First-principles data

Task: estimate the MACE-MPA-0+D3(BJ) (machine-learned potential) result for orthorhombic aluminum orthoniobate [Cmmm] (uniaxially strained by +1.5% along [100]).
Answer: atomic volume 10.6 Å³/atom

Task: estimate the DFT (PBEsol) result for Rb3K3Hg3Te2Se [Imm2] (at 1 GPa).
Answer: calculated smallest direct gap 1.857 eV

Task: estimate the DFT (r2SCAN) result for tetragonal YZnIn2 [P4/mmm].
Answer: basal-plane ρλ 16.38 10⁻¹⁶ Ω m² and c-axis resistivity–mean free path product 16.62 10⁻¹⁶ Ω m²

Task: estimate the DFT (r2SCAN) result for monoclinic LaLuNb2O8 [Cm] (biaxial ε∥ = +2%, (001) plane).
Answer: lattice parameter a 15.23 Å, unit cell dimension b 3.968 Å, lattice constant c 5.445 Å, crystal density 6.340 g/cm³, average nearest-neighbor distance ⟨dNN⟩ 2.003 Å and d_min(O–first shell) 1.820 Å

Q: What does MACE-MPA-0 (machine-learned potential) give for TaNbCr4 [F-43m]?
A: The lowest Γ-point phonon frequency excluding acoustic modes (imaginary reported as negative) is 123.0 cm⁻¹.

Task: estimate the AM05 result for orthorhombic V2WMoSi4 [Pmm2].
Answer: calculated band gap 0.00 eV

Task: estimate the HISS result for orthorhombic CrPd4Au [Pmmm].
Answer: DOS near EF (about ±0.4 eV) 0.390 states/eV per atom, spin polarization near the Fermi level 6.67 % and largest single-site spin moment (m_max) 3.736 Bohr magnetons

Q: What does DFT (LDA) give for PtNO2F6 [Cmmm] (remark: doubtful: the run may have ended in a false, metastable or unconverged electronic or spin state)?
A: The atomic volume is 11.2 Å³/atom.

Q: What does WC give for ZrO2 [P42/nmc] (+4.5% shear strain between [100] and [001])?
A: The calculated smallest direct gap is 4.119 eV.
In experiments on ZrO2 (tetragonal, P42/nmc), the smallest direct gap is 5.87 eV (film, nanostructure, 5 nm layers in Al2O3 nanolaminate, Al2O3 absorption subtracted, optical transmission and reflection).

Q: What does DFT (r2SCAN) give for ZrCu4Al [F-43m]?
A: The crystal density is 7.486 g/cm³, the average nearest-neighbor distance ⟨dNN⟩ is 2.582 Å, the lattice parameter a is 6.913 Å and the average nearest-neighbor distance at the 16-coordinate Zr site is 2.898 Å.

Task: estimate the optB88-vdW result for thortveitite-type scandium digermanate.
Answer: atomic volume 12.7 Å³/atom

Task: estimate the DFT (LDA) result for CaSnCl4 [C2/m].
Answer: lowest Γ-point phonon frequency excluding acoustic modes (imaginary reported as negative) 29.64 cm⁻¹

Q: What does DFT (PBEsol) give for hexagonal Hf4AlC2Te [P-6m2]?
A: The basal-plane ρe-ph at 300 K is 12.18 uOhm cm, the ρph(300 K) along c is 88.07 uOhm cm, the electron-phonon coupling strength λ is 0.153 and the electron MFP at 300 K is 16.98 nm.

Q: What does DFT (PBEsol) give for TiNbMn4 [F-43m]?
A: The c44 is 79.19 GPa, the largest single-site spin moment (m_max) is 0.557 Bohr magnetons, the ν_VRH is 0.362, the isotropic aggregate VP is 6.182 km s⁻¹, the speed of sound (shear waves, polycrystal) is 2.876 km s⁻¹ and the θD from the mean sound velocity is 415.4 K.

Q: What does DFT (r2SCAN) give for hexagonal Ni3CuSn2 [P6/mmm]?
A: The c-axis resistivity–mean free path product is 8.494 10⁻¹⁶ Ω m².

Task: estimate the DFT (r2SCAN) result for orthorhombic hafnium monosilicide [Cmcm].
Answer: lattice parameter a 3.695 Å, unit cell dimension b 9.797 Å, lattice constant c 3.727 Å, crystal density 10.17 g/cm³ and average nearest-neighbor distance ⟨dNN⟩ 2.558 Å
In the lab, HfSi (FeB type, Pnma) shows a density of 10.27 g/cm³.

Task: estimate the DFT (PBEsol) result for rhombohedral PdPt2Sb2 [R-3m] (uniaxially strained by +1% along [1-100]) (remark: without LO-TO splitting).
Answer: highest phonon wavenumber at q = 0 (without LO–TO splitting) 189 cm⁻¹

Task: estimate the PET-OMAD-S (machine-learned potential) result for tetragonal Ga2PN [P4/mmm] (biaxial ε∥ = +1.2%, (001) plane).
Answer: atomic volume 13.5 Å³/atom

Task: estimate the DFT (r2SCAN) result for orthorhombic Li2SnSSe2 [Imm2].
Answer: formation energy -0.97 eV per atom

Q: What does GLLB-SC give for tetragonal MgGa2PbN4 [I-42m]?
A: The me* is 0.15 m_0.

Q: What does DD-PBE0 give for HgSb2S4 [C2/m]?
A: The calculated band gap is 1.61 eV.

Task: estimate the DFT (r2SCAN) result for wurtzite cadmium monosulfide (uniaxially strained by +1% along [11-20]).
Answer: mean transverse normal strain -0.373 %

Task: estimate the DFT (PBEsol) result for rhombohedral GeSiC2 [R3m] (10 GPa) (remark: doubtful: two programs disagree under PBEsol).
Answer: lattice thermal conductivity at 300 K, averaged over x, y and z 221.5 W m⁻¹ K⁻¹, lattice thermal conductivity perpendicular to the c axis at 300 K 256.1 W m⁻¹ K⁻¹ and lattice thermal conductivity (κxx + κyy + κzz)/3 at 300 K with one isotope per element 293.4 W m⁻¹ K⁻¹

Q: What does evGW0@r2SCAN give for rhombohedral Rb3NbSeTe3 [R3m] ((0001) plane strained biaxially by +2.4%, remaining dimensions unchanged)?
A: The calculated band gap is 3.02 eV.